HSE06 predicts that an N dangling bond (backed by two Si) with Se in place of the N near the interface of Si4O5N2 on Si(001) (4.5 Å into the amorphous Si4O5N2 from interface 2) (remark: one site in one model; not checked against measurements) has a passivation reaction energy (negative if exothermic) exchanging atoms with trigonal Se and N2 molecules (Fermi level at mid-gap of Si) of -0.59 eV.
HSE06 gives an N dangling bond (backed by three Ga) with Se in place of the N near the interface of Al2O3 on GaN(0001) (1.3 Å into the GaN from interface 2, the N face, (000-1), of GaN against Al2O3) (remark: one site in one model; not checked against measurements) a passivation reaction energy (negative if exothermic) exchanging atoms with trigonal Se and N2 molecules (Fermi level at mid-gap of GaN) of -1.07 eV.